Calculated properties

| formula | symmetry | method | remark | V/N [A^3/atom] |
|---|---|---|---|---|
| Zr3ScFeCo3 | C2/c | DFT (PBEsol) | doubtful: it relaxed to a cell whose proportions differ from the given one's by over 8% | 15.3 |
| tetragonal CaPdGa$_{2}$Ge | No. 107 | DFT (PBEsol) | - | 19.0 |
| Si2AsNO | P21 | SevenNet-0 (machine-learned potential) | - | 15.7 |
| orthorhombic NaAuO$_{2}$ (sodium aurate) | No. 63 | hybrid DFT (HSE06) | - | 15.2 |
| hexagonal Ti$_{4}$GaC$_{2}$Se | No. 187 | PET-MAD-S 1.6 (machine-learned potential) | - | 13.6 |
| orthorhombic Co$_{4}$PdNi | No. 38 | PET-OMat-S (machine-learned potential) | - | 11.7 |
| tetragonal Cr$_{2}$Rh$_{3}$Zn | No. 123 | DFT (PBEsol) | - | 13.2 |
| Ba4Sn3Ge9 | Cm | DFT (r2SCAN) | - | 26.7 |
| orthorhombic Pd$_{6}$AgGa$_{2}$ | No. 69 | DFT (r2SCAN) | - | 14.9 |
| BeHgZn3Te5 | #44 | DFT (PBEsol) | - | 28.0 |
| monoclinic Zr$_{3}$TaAl$_{2}$C$_{2}$ | No. 8 | SevenNet-0 (machine-learned potential) | - | 16.8 |
| orthorhombic Ni$_{5}$Al | No. 59 | SevenNet-0 (machine-learned potential) | - | 11.1 |